r²SCAN+rVV10 run on fluorinated (-111)-oriented slab of monoclinic HfO2 with 18.3 × 10¹⁴ fluorine atoms per cm², reaction Hf* + 4 F* + 4 Hacac(g) → Hf vacancy + Hf(acac)4(g) + 4 HF(g) at a top Hf atom (originally bonded to 6 F; already out on the surface, 6.3 Å from its lattice site), reconstructed surface, 1.31 nm² cell (remark: this method missed its lab check on which materials etch; the surface has many rebuilt forms, and lower ones may exist; the surface is metastable, as it has a lower form) finished: total reaction energy per atom removed = 2.55 eV
r²SCAN+rVV10 run on CuCl2 surface with (001) orientation, reaction Cu* + 2 Cl* + 2 HNMe2(g) → Cu vacancy + Cu(NMe2)2(g) + 2 HCl(g) at a top Cu atom (originally bonded to 4 Cl), A = 1.67 nm² per surface cell (remark: this method missed its lab check on which materials etch; a lower magnetic state may exist) finished: total reaction energy per atom removed = 4.61 eV
r²SCAN+rVV10 run on six-coordinate site of α-AlF3(01-12), reaction Al* + 3 F* + 2 SiH4(g) → Al vacancy + AlH2F(g) + 2 SiH3F(g) at a top Al atom (originally bonded to 6 F), A = 1.92 nm² per surface cell (remark: this method missed its lab check on which materials etch) finished: total reaction energy per atom removed = 6.91 eV
RPBE//r²SCAN+rVV10 run on ZnF2(110) with an extra ZnF2 formula unit, reaction Zn* + 2 F* + CH3OH(g) → ZnF(OCH3)(g) + HF(g) at the added Zn atom (originally bonded to 5 F), A = 1.65 nm² per surface cell (remark: r2SCAN+rVV10 missed its lab check on which materials etch) finished: total reaction energy per atom removed = 1.11 eV
HSE06-D3(BJ)//r²SCAN+rVV10 run on SnF4 surface with (001) orientation, reaction Sn* + 4 F* + CH3CN(g) → Sn vacancy + SnF4(CH3CN)(g) at a top Sn atom (originally bonded to 6 F), A = 1.65 nm² per surface cell (remark: not checked against measurements) finished: total reaction energy per atom removed = 3.26 eV
RPBE//r²SCAN+rVV10 run on fivefold site on the (01-12) surface of GaF3, reaction Ga* + 3 F* + 2 THF(g) → Ga vacancy + GaF3(THF)2(g) at a top Ga atom (originally bonded to 5 F), A = 2.01 nm² per surface cell (remark: not checked against measurements) finished: total reaction energy per atom removed = 1.17 eV
RPBE//r²SCAN+rVV10 run on fivefold site on the (100) surface of ScF3, reaction Sc* + 3 F* + H2O(g) → Sc vacancy + ScF2(OH)(g) + HF(g) at a top Sc atom (originally bonded to 5 F), A = 1.62 nm² per surface cell (remark: r2SCAN+rVV10 missed its lab check on which materials etch; includes a rearrangement of the surface; the vacancy's form may be peculiar to r2SCAN+rVV10) finished: total reaction energy per atom removed = 5.26 eV
ωB97M-V//r²SCAN+rVV10 run on LaCl3(10-10), reaction La* + 3 Cl* + 3 CH3OH(g) → La vacancy + La(OCH3)3(g) + 3 HCl(g) at a top La atom (originally bonded to 8 Cl), 1.96 nm² cell (remark: r2SCAN+rVV10 missed its lab check on which materials etch) finished: total reaction energy per atom removed = 7.26 eV
HSE06-D3(BJ)//r²SCAN+rVV10 run on bulk MnCl2 (space group R-3m), etch reaction MnCl2(s) + 2 HI(g) → MnI2(g) + 2 HCl(g) (remark: only r2SCAN+rVV10 has a lab check's verdict) finished: total reaction energy per atom removed = 2.09 eV
HSE06-D3(BJ)//r²SCAN+rVV10 run on FeF3 (bulk) (space group R-3c), etch reaction FeF3(s) + 2 Hacac(g) → FeF(acac)2(g) + 2 HF(g) (remark: only r2SCAN+rVV10 has a lab check's verdict) finished: total reaction energy per atom removed = 1.42 eV
r²SCAN+rVV10 run on BaF2 (bulk) (space group Fm-3m), etch reaction BaF2(s) + 2 HI(g) → BaI2(g) + 2 HF(g) finished: total reaction energy per atom removed = 3.33 eV